- Mn2IrBa3O9 (space group R3m): PBEsol largest spin moment on one atom 2.237 μB
- GaAlCdS4 (space group I-4), under biaxial strain of -3% in the (110) plane: PBEsol computed band gap 2.21 eV